First-principles data

Crystal  Symmetry  Case  Method  Remark  Result
InGaAsSb  P3m1  -1% biaxial strain in the (0001) plane  PET-MAD-S 1.6 (machine-learned potential)  -  strain energy Es 1.764 meV per atom; average in-plane stress (tensile positive) -0.999 GPa
α-B  -  +1.5% uniaxial strain along [1-100]  DFT-PBEsol  -  strain energy Es 1.790 meV per atom; σ (uniaxial, tension positive) 6.458 GPa
stishovite (SiO2)  P42/mnm  +2.4% shear strain between [100] and [001]  PET-MAD-S 1.6 (machine-learned potential)  -  strain energy Es 3.529 meV per atom; shear stress σs 6.096 GPa
K2TaNbO6  R3m  -0.75% biaxial strain in the (0001) plane  DFT (LDA)  -  strain energy Es 1.622 meV per atom; average in-plane stress (tensile positive) -2.633 GPa
monoclinic Bi3Se4Br  C2/m  +0.8% uniaxial strain along [010]  DFT-PBEsol  -  strain energy Es 0.333 meV per atom; σ (uniaxial, tension positive) 0.491 GPa
monoclinic SnSi3O8  C2  +1.5% uniaxial strain along [010]  rigid-ion Morse (force field)  -  strain energy Es 0.245 meV per atom; σ (uniaxial, tension positive) 0.385 GPa
rhombohedral Hg2Mg3S4Se  R3m  +1% biaxial strain in the (0001) plane  SevenNet-0 (machine-learned potential)  -  strain energy Es 1.158 meV per atom; average in-plane stress (tensile positive) 0.725 GPa
monoclinic MnWO4  P2/c  +4.5% biaxial strain in the (100) plane  SevenNet-0 (machine-learned potential)  -  strain energy Es 25.53 meV per atom; average in-plane stress (tensile positive) 7.364 GPa
hexagonal WMoO4  P-6m2  +1% uniaxial strain along [1-100], other dimensions held  DFT (LDA)  -  strain energy Es 1.825 meV per atom; σ (uniaxial, tension positive) 5.348 GPa
8H-ZnS  -  +2% uniaxial strain along [0001], other dimensions held  Stillinger-Weber (force field)  -  strain energy Es 2.486 meV per atom; σ (uniaxial, tension positive) 1.962 GPa
Ga6Al2P7As  P3m1  +0.75% biaxial strain in the (0001) plane  GFN1-xTB (tight binding)  -  strain energy Es 1.196 meV per atom; average in-plane stress (tensile positive) 1.124 GPa
HfNi4Sn  F-43m  +2% biaxial strain in the (001) plane, other dimensions held  PET-OMAD-S (machine-learned potential)  -  strain energy Es 11.59 meV per atom; average in-plane stress (tensile positive) 6.690 GPa
monoclinic ZrPtS4  P2/m  -0.8% biaxial strain in the (100) plane  PBE+D3(BJ)  -  strain energy Es 1.207 meV per atom; average in-plane stress (tensile positive) -1.170 GPa
orthorhombic SnSiO4  Cmmm  -3% biaxial strain in the (001) plane, other dimensions held  SevenNet-l3i5 (machine-learned potential)  -  strain energy Es 26.75 meV per atom; average in-plane stress (tensile positive) -14.46 GPa
rhombohedral Cs4HfSnCl12  R-3m  +3% biaxial strain in the (10-10) plane, other dimensions held  DFT-PBEsol  -  strain energy Es 3.226 meV per atom; average in-plane stress (tensile positive) 0.627 GPa
monoclinic Y2GeSnO7  Cm  -1.5% biaxial strain in the (010) plane  optB88-vdW  doubtful: it includes the strain energy of another functional's geometry  strain energy Es 2.925 meV per atom
monoclinic Y6TaNbO14  C2/m  +0.75% biaxial strain in the (010) plane  SevenNet-l3i5+D3(BJ) (machine-learned potential)  -  strain energy Es 1.484 meV per atom; average in-plane stress (tensile positive) 2.355 GPa
orthorhombic AuCuSn2  Imm2  -1% uniaxial strain along [010]  MACE-MPA-0 (machine-learned potential)  -  strain energy Es 0.660 meV per atom; σ (uniaxial, tension positive) -0.991 GPa
B20 FeSi  -  +1% biaxial strain in the (111) plane  CHGNet 0.3.0 (machine-learned potential)  -  strain energy Es 0.809 meV per atom; average in-plane stress (tensile positive) 1.118 GPa
orthorhombic Ag2CuSn  Pmn21  -1.5% biaxial strain in the (001) plane  PET-MAD-S 1.6 (machine-learned potential)  -  strain energy Es 2.228 meV per atom; average in-plane stress (tensile positive) -1.378 GPa
YSc2N3  P-3m1  -4.5% biaxial strain in the (0001) plane  MACE-MPA-0 (machine-learned potential)  -  strain energy Es 72.99 meV per atom; average in-plane stress (tensile positive) -22.12 GPa
orthorhombic Ti5Nb  Pmmm  +1.2% biaxial strain in the (010) plane  DFT-PBE  doubtful  strain energy Es 1.193 meV per atom
wurtzite AlAs  -  +3% biaxial strain in the (0001) plane  DFT (LDA)  -  strain energy Es 19.74 meV per atom; average in-plane stress (tensile positive) 4.552 GPa
tetragonal Fe6CoPt  P4/mmm  +3% biaxial strain in the (001) plane, other dimensions held  EAM (force field)  -  strain energy Es 27.43 meV per atom; average in-plane stress (tensile positive) 11.80 GPa
trigonal InGaN2  P3m1  -2% uniaxial strain along [11-20]  SevenNet-l3i5 (machine-learned potential)  -  strain energy Es 3.060 meV per atom; σ (uniaxial, tension positive) -3.572 GPa
monoclinic TiWNi4  C2/m  +2% biaxial strain in the (010) plane  MACE-MPA-0 (machine-learned potential)  -  strain energy Es 8.462 meV per atom; average in-plane stress (tensile positive) 5.533 GPa
orthorhombic WMo3S8  Pmm2  +2% biaxial strain in the (010) plane, other dimensions held  r2SCAN+D3(BJ)  -  strain energy Es 12.26 meV per atom; average in-plane stress (tensile positive) 5.534 GPa
monoclinic InCrV2O8  C2/m  -1% biaxial strain in the (001) plane  PET-OMat-S (machine-learned potential)  -  strain energy Es 1.509 meV per atom; average in-plane stress (tensile positive) -1.813 GPa
trigonal Mo2S2SeTe  P3m1  +0.5% biaxial strain in the (0001) plane  DFT (LDA)  -  strain energy Es 0.701 meV per atom; average in-plane stress (tensile positive) 1.180 GPa
rhombohedral MgZnO2  R-3m  -4.5% biaxial strain in the (0001) plane  DFT-PBEsol  -  strain energy Es 48.44 meV per atom; average in-plane stress (tensile positive) -19.03 GPa
SnSi2Ge3  P3m1  -2.4% biaxial strain in the (11-20) plane, other dimensions held  DFT-PBE  -  strain energy Es 14.28 meV per atom; average in-plane stress (tensile positive) -3.938 GPa
W4S7Se  P3m1  +3.6% shear strain between [1-100] and [0001]  SevenNet-l3i5+D3(BJ) (machine-learned potential)  -  strain energy Es 0.641 meV per atom; shear stress σs 0.276 GPa